Simulation summary

* Ba2YMg2Bi4 (C2/m): r2SCAN+rVV10 electric field gradient Vzz at Ba 0.93 ×10²¹ V/m², quadrupole asymmetry parameter for barium 0.74, Ba quadrupolar coupling constant CQ (absolute value) 5.29 MHz, highest nuclear quadrupole resonance frequency of barium 2.87 MHz, electric field gradient Vzz at Y -2.34 ×10²¹ V/m², quadrupole asymmetry parameter for yttrium 0.69
* orthorhombic Sr3GeS4 (Pmm2): r2SCAN+rVV10 Pugh's ductility index (B/G) 1.70, compressional wave velocity 4.94 km s⁻¹, transverse sound velocity 2.84 km s⁻¹, vm 3.15 km s⁻¹, Debye temperature θD 317 K, κ_min 0.68 W/m-K
* monoclinic NiP2O7 (P2_1): r2SCAN+U nearest-neighbour bond length d(P–O) 1.51 Å, nearest-neighbour bond length d(Ni–O) 1.85 Å
* monoclinic CaMn2O6 (C2/m): r2SCAN+U incompressibility 117 GPa
* monoclinic Sc2Zr4Ga3N3 (C2/c): DFT-r2SCAN nearest-neighbour bond length d(Sc–N) 2.23 Å, nearest-neighbour bond length d(Zr–N) 2.25 Å, nearest-neighbour bond length d(Zr–Ga) 2.92 Å
* monoclinic Sr2Mg3Zn2 (C2/m): DFT-r2SCAN unscreened intraband plasma energy 4.52 eV, minimum unscreened ħω_p over polarizations 3.38 eV, lowest plasmon frequency 10.07 eV, negative of the ratio of the real to the imaginary part of the permittivity at 633 nm 1.2, solar-weighted absorptance of an optically thick sample 28 %, visible transmittance T_vis at a film thickness of 10 nm 37 %
* Ca5In2Ga2 (Cmce): DFT-r2SCAN E_form -0.43 eV atom⁻¹
* Sr2HoBiO6 (P21/c): DFT-HSE06 (remark: 4f levels left out) calculated VBM–CBM gap 3.77 eV